Within hybrid DFT (HSE06), a neutral S vacancy defect (VS) in a sheet of Hf2TiS6 (hafnium titanium sulfide) (periodic cell with 36 atoms) is found to have an EA of 5.06 eV. Within HSEsol, the (11-20) surface of AuAlS2 (gold aluminum sulfide) (space group No. 166) (12.3 Å thick film) is found to have an EA of 3.95 eV. Within DFT (PBEsol), the (110) surface of Pb4SnS5 (lead tin sulfide) (space group No. 12) (7.8 Å thick film) is found to have an EA of 3.71 eV. A nanosheet of Hf3TiS3Se5 (space group No. 6) (1 ML) was studied in r2SCAN+D3(BJ), where its EA equals 5.41 eV. Within r2SCAN+rVV10, the (100) surface of In4AlSb5 (indium aluminum antimonide) (space group No. 119) (9.1 Å thick film) is found to have an EA of 3.87 eV. Within hybrid DFT (HSE06), a neutral O vacancy defect (VO) in a sheet of CaO4Cl2 (periodic cell with 28 atoms) (remark: doubtful) is found to have an EA of 1.03 eV. A nanosheet of 14H polytype of PbI2 (number of layers: 4) was studied in hybrid DFT (HSE06), where its EA equals 3.69 eV. The (11-20) surface of Li2SrSe2 (lithium strontium selenide) (space group No. 164) (6.4 Å thick film) was studied in DFT (LDA), where its EA equals 2.71 eV. Within r2SCAN-L, a nanosheet of WSeTe (space group No. 59) (1 ML) is found to have an EA of 3.62 eV. The (11-20) surface of ScAgTe2 (space group P-3m1) (10.4 Å film) was studied in SOGGA, where its EA equals 4.37 eV. Within DFT (r2SCAN), the (100) surface of InGaPAs (space group No. 25) (10.1 Å thick film) is found to have an EA of 4.10 eV. Within HISS, the (010) surface of K2CuNbSe4 (space group Fddd) (10.0 Å film) is found to have an EA of 3.40 eV. A Ti substitutional on Hf (TiHf) in a sheet of HfS2 (hafnium sulfide) (Ti doping level: 6.25%) was studied in hybrid DFT (HSE06), where its EA equals 5.02 eV. The (100) surface of RbNbAsO5Cl (space group P4/nmm) (6.7 Å film) was studied in HSE03, where its EA equals 2.96 eV. A nanosheet of MoReS4 (molybdenum rhenium sulfide) was studied in DFT (PBEsol), where its EA equals 4.38 eV. Within DFT (LDA), the (110) surface of NaCaP (sodium calcium phosphide) (space group No. 216) (19.0 Å thick film) is found to have an EA of 2.79 eV. Within DFT (r2SCAN), the (10-10) surface of GaAl2N3 (gallium aluminum nitride) (space group No. 157) (9.4 Å thick film) is found to have an EA of 2.99 eV. A sheet of BiSF (space group Pnma) (1 layer) was studied in rVV10, where its EA equals 4.09 eV. Within DFT (r2SCAN), the (11-20) surface of wurtzite AlP (space group P63mc) (11.6 Å film) is found to have an EA of 3.79 eV. The (11-20) surface of MgCdSe2 (magnesium cadmium selenide) (space group No. 166) (7.9 Å thick film) was studied in LAK, where its EA equals 4.25 eV. Within HSEsol+SOC, the (11-20) surface of InAlPSb (space group No. 160) (4.2 Å thick film) is found to have an EA of 3.56 eV. The (10-10) surface of Cs2UI6 (space group P-3m1) (14.3 Å film) was studied in DFT (r2SCAN), where its EA equals 4.18 eV. A neutral Br vacancy defect (Va_Br) (next to 3 V) in a sheet of V2CdBr6 (vanadium cadmium bromide) (periodic cell with 27 atoms) was studied in hybrid DFT (HSE06) (remark: not the ground state), where its EA equals 3.23 eV. Within rVV10, a nanosheet of CuSO4 (space group No. 11) (number of layers: 2) (remark: not the ground state) is found to have an EA of 6.96 eV.